First-principles data

compound & space group & case & functional & remark & result \\
\hline
tetragonal Fe₂Pt₂NiAuCu₂ & P4̄m2, no. 115 & superlattice with a 1 + 1 repeat & MS1 & - & average DOS within approximately ±0.4 eV of the Fermi level 0.416 states/eV per atom; spin polarization near the Fermi level -36.75 %; highest spin magnetic moment among all atomic sites 3.227 Bohr magnetons \\
tetragonal CdPbZr₆ & P4/nmm, no. 129 & superlattice with a 2 + 2 repeat & BLYP & - & average DOS within approximately ±0.4 eV of the Fermi level 1.062 states/eV per atom \\
Cu3FeSe2S2 & P-42m & 2 + 2 superlattice & HSE06 & - & average DOS within approximately ±0.4 eV of the Fermi level 0.355 states/eV per atom; spin polarization near the Fermi level 83.91 %; highest spin magnetic moment among all atomic sites 3.514 Bohr magnetons \\
orthorhombic TaIr₂Co & Ama2, no. 40 & - & BEEF-vdW & - & average DOS within approximately ±0.4 eV of the Fermi level 0.675 states/eV per atom \\
tetragonal Yb₂PdPtSb₂ & P4̄m2, no. 115 & superlattice with a 1 + 1 repeat & HSE06 & - & average DOS within approximately ±0.4 eV of the Fermi level 1.034 states/eV per atom \\
trigonal Hf₃Zr₃MnInBi & P3, no. 143 & superlattice with a 2 + 2 repeat & r2SCAN & - & average DOS within approximately ±0.4 eV of the Fermi level 0.937 states/eV per atom \\
HfTiV6 & P4mm & 1 + 1 superlattice & PBEsol & - & average DOS within approximately ±0.4 eV of the Fermi level 1.580 states/eV per atom; highest zone-center phonon frequency of the computed cell 266.9 cm-1 \\
hexagonal LaAgPb & P6₃mc, no. 186 & - & OFR2 & - & average DOS within approximately ±0.4 eV of the Fermi level 0.251 states/eV per atom \\
cubic SrNbO₃ & - & - & r2SCAN & - & average DOS within approximately ±0.4 eV of the Fermi level 0.244 states/eV per atom \\
tetragonal MoWCoNi & P4/nmm, no. 129 & superlattice with a 1 + 1 repeat & SCAN+rVV10 & - & average DOS within approximately ±0.4 eV of the Fermi level 0.617 states/eV per atom; spin polarization near the Fermi level 27.62 %; highest spin magnetic moment among all atomic sites 1.304 Bohr magnetons \\
tetragonal Ti₂Tc₂NiPdAl₂ & P4̄m2, no. 115 & superlattice with a 2 + 2 repeat & PBEsol & doubtful: the average over energy may be far from the value at the Fermi level itself, and can even change the other way & average DOS within approximately ±0.4 eV of the Fermi level 0.365 states/eV per atom \\
tetragonal lanthanum dicarbide & I4/mmm, no. 139 & - & PBEsol & - & average DOS within approximately ±0.4 eV of the Fermi level 0.325 states/eV per atom \\